HSE06 + one-dimensional multiphonon theory gives As on Al's site in wurtzite AlN (P63mc) (net spin 0 μB at charge 0 and 1 μB at charge -1) (remark: one charge is never the lowest (negative U); the carrier changes its orbital on the way; from an extrapolated curve; depends on where the coupling is taken; such values missed their lab check badly, and real capture can be far faster) a direct multiphonon capture cross-section at 300 K (electron capture at charge 0) of 9.7e-16 cm², a direct multiphonon capture cross-section at 150 K (electron capture at charge 0) of 7.5e-16 cm², a direct multiphonon capture cross-section at 450 K (electron capture at charge 0) of 1.1e-15 cm², a direct multiphonon capture coefficient at 300 K (electron capture at charge 0) of 2.1e-08 cm³/s and an activation energy of the capture cross-section near 300 K (electron capture at charge 0) of 0.01 eV.
HISS + one-dimensional multiphonon theory with HSE06 coupling predicts that a Sc–P defect pair (ScSi–PC) in 4H-CSi (on the quasi-cubic site of C and the quasi-cubic site of Si, net spin 1 μB at charge +1 and 0 μB at charge 0) (remark: from an extrapolated curve; near or past the s-wave limit, so it only shows fast capture; such values missed their lab check badly, and real capture can be far faster) has a direct multiphonon capture cross-section at 300 K (hole capture at charge 0) of 3e-14 cm².
HSE06 + one-dimensional multiphonon theory predicts that Hg on Ti's site in rutile TiO2 (P42/mnm) (net spin 0 μB at charge +2 and 1 μB at charge +1) (remark: one charge is never the lowest (negative U); depends on the cell's size; other routes probably dominate; such values missed their lab check badly, and real capture can be far faster) has a direct multiphonon capture cross-section at 300 K (electron capture at charge +2) of 1.7e-19 cm², a direct multiphonon capture cross-section at 150 K (electron capture at charge +2) of 5.5e-20 cm², a direct multiphonon capture cross-section at 450 K (electron capture at charge +2) of 6.6e-19 cm², a direct multiphonon capture coefficient at 300 K (electron capture at charge +2) of 2.1e-12 cm³/s and an activation energy of the capture cross-section near 300 K (electron capture at charge +2) of 0.07 eV.
HSE06 + one-dimensional multiphonon theory gives an O self-interstitial (O<sub>i</sub>) in ferroelectric orthorhombic HfO<sub>2</sub> (total magnetic moment 1 μB for q = +1 and 0 μB for q = 0) (remark: one charge is never the lowest (negative U); the carrier changes its orbital on the way; from an extrapolated curve; such values missed their lab check badly, and real capture can be far faster) a direct multiphonon capture cross-section at 300 K (hole capture at charge 0) of 3.4e-16 cm², a direct multiphonon capture cross-section at 150 K (hole capture at charge 0) of 4.2e-16 cm², a direct multiphonon capture cross-section at 450 K (hole capture at charge 0) of 2.9e-16 cm², a direct multiphonon capture coefficient at 300 K (hole capture at charge 0) of 2.1e-09 cm³/s and an activation energy of the capture cross-section near 300 K (hole capture at charge 0) of -0.01 eV.
HSE06 + one-dimensional multiphonon theory predicts that a Pt substitutional on Zr (PtZr) in m-O<sub>2</sub>Zr (net magnetization 1 μB (q = -3), 0 μB (q = -4), metastable geometry for q = -3) (remark: it has rearranged away from the named sites; one charge is never the lowest (negative U); the repulsion is overstated; such values missed their lab check badly, and real capture can be far faster) has a direct multiphonon capture cross-section at 300 K (electron capture at charge -3) of 1.3e-20 cm², a direct multiphonon capture cross-section at 150 K (electron capture at charge -3) of 3.9e-22 cm², a direct multiphonon capture cross-section at 450 K (electron capture at charge -3) of 6.5e-20 cm², a direct multiphonon capture coefficient at 300 K (electron capture at charge -3) of 8.8e-14 cm³/s and an activation energy of the capture cross-section near 300 K (electron capture at charge -3) of 0.11 eV.
HISS + one-dimensional multiphonon theory with HSE06 coupling gives an Ag substitutional on Al (AgAl) in alpha-Al<sub>2</sub>O<sub>3</sub> (total magnetic moment 2 μB for q = 0 and 1 μB for q = -1) (remark: the carrier changes its orbital on the way; other routes probably dominate; depends on where the coupling is taken; such values missed their lab check badly, and real capture can be far faster) a direct multiphonon capture cross-section at 300 K (hole capture at charge -1) of 7.7e-24 cm².